Simulation summary

Formula; Symmetry; Case; Method; Remark; Result
Nb₁₄WFe; P4/mmm; -; r²SCAN + SOC; -; "orbital moments (spins along c, Fe) 0.059 μB; orbital moments (spins along a, Fe) 0.059 μB"
Sr₅Ga₆O₁₄; P2₁/c; Co dopant on a Ga site, Wyckoff 4e, fractional coordinates (0.1, 0.73, 0.74), defect formation energy minimized over allowed chemical potentials; r²SCAN with HSE06 band edges; -; formation energy with Fermi level at valence band top (charge 0) 0.53 eV
Cu2SnSeS2; Cmc21; -; GW (G0W0 from HSE06); -; calculated band gap 0.8 eV
cubic BaRuO₃; -; -; DFT-r2SCAN; -; "spin wave stiffness 408 meV Å²; exchange stiffness 5.6 pJ/m"
Ba2GaSn; P21/m; -; DFT-r2SCAN; -; Curie Weiss temperature -11 K
ZnC₄O₄·2H₂O; C2/c; valence-band holes; HSE06 + SOC; The holes are so heavy that they may hop rather than move in bands, which the calculation assumes; "highest power factor over relaxation time (300 K) 8.4 ×10¹⁰ W/(m K² s); highest power factor over relaxation time (600 K) 9.4 ×10¹⁰ W/(m K² s); highest power factor over relaxation time (900 K) 9.8 ×10¹⁰ W/(m K² s)"
tetragonal BiOI(001) on a cubic ZnRh₂O₄(100) substrate; -; -; r²SCAN+rVV10; -; "work of separation 0.62 J/m²; interface dipole -0.41 eV"
epsilon-Bi₂O₃; -; O interstitial, at the defect's most favorable μ limit; r²SCAN with HSE06 band edges; further charges may be stable; formation energy with Fermi level at valence band top (charge +2) 0.56 eV